We ran r2SCAN+rVV10 on the (100) surface of La3PtSn in Pnma and found that its work function is 2.96 eV.